S adatom on H-terminated Si(111), each top Si atom bearing one H, adsorbate loading of 0.87 per nm² by r²SCAN+rVV10 (remark: at best metastable, as a reacted form is lower in r2SCAN+rVV10; a bond of the surface opens) → vacuum-level change caused by the adsorbate 0.20 eV, adsorbate spin magnetic moment from Hirshfeld partitioning (absolute value) 0.00 μ_B